We ran phonons at Γ and the response to a field (r2SCAN) on monoclinic Zn3Te2Se [#9] and found that its DC dielectric constant specified in the AMSET settings is 10.3 and its effective polar-mode energy E_po is 27 meV.